First-principles data

reaction AlH(CH3)2* → AlH(CH3)* + CH3* on Al-terminated RuAl(100) precovered with 3.1 (Cp) per nm², 1.61 nm² cell by r²SCAN+rVV10//rev-vdW-DF2 (remark: the same calculation in rev-vdW-DF2 missed its lab check on clean surfaces' barriers; any barrier to entering the layer is left out; no saddle, and the path may rise further) → energy of the proposed path's top relative to the gas-phase reactant -0.68 eV
reaction TaCl5* → TaCl4* + Cl* on Si-terminated TaSi2(10-12) precovered with 6.5 CH3 per nm², 1.53 nm² cell by RPBE//rev-vdW-DF2 (remark: the surface itself rearranges; the layer rearranges into a higher form than its reference, and a lower one may exist; getting through the layer probably has a higher barrier; no saddle, and the path may rise further) → energy of the proposed path's top relative to the gas-phase reactant 3.06 eV
the reaction AlI3* → AlI2* + I* on Al/Ni-terminated NiAl(110) precovered with 22.4 Ni per nm², 0.94 nm² cell by optB88-vdW//rev-vdW-DF2 (remark: the same calculation in rev-vdW-DF2 missed its lab check on clean surfaces' barriers; no saddle was found on the path; a reactant or product has no intact minimum) → energy of the proposed path's top relative to the gas-phase reactant -3.66 eV
reaction MoH2Cp2* → MoH2(Cp)* + (Cp)* on Mo(111) by rev-vdW-DF2 (remark: this method missed its lab check; the barrier may be far too high, as the path may not begin at the reactant's lowest pose; it probably has a faster way to split; no saddle, as the path falls straight to the products) → energy of the proposed path's top relative to the gas-phase reactant -3.90 eV
reaction AlH3(N(CH3)3)* → AlH3* + N(CH3)3* on Al-terminated γ-TiAl(110) precovered with 6.6 I per nm², 1.37 nm² cell by rev-vdW-DF2 (remark: this method missed its lab check on clean surfaces' barriers; the surface itself rearranges; the layer rearranges into a higher form than its reference, and a lower one may exist; may include a further rebuilding of the surface; any barrier to entering the layer is left out; no saddle, and the path may rise further) → energy of the proposed path's top relative to the gas-phase reactant 0.08 eV